Simulation summary

We ran ωB97M-V//ωB97X-D3(BJ) on gaseous V(vinyl)4 (name: tetravinylvanadium) and found that its V 3d character of the vertically ionized orbital is 93 % and its root-mean-square radius of the orbital emptied on vertical ionisation is 1.1 Å.